First-principles data

AuBi3Pd4Sr2 (space group P-4m2, no. 115) by r2SCAN+rVV10 => wavelength at the reflectance minimum 720 nm, reflectivity at the dip wavelength 50 %
AgBPt (space group R-3m, no. 166) by r²SCAN => wavelength at the reflectance minimum 660 nm, reflectivity at the dip wavelength 53 %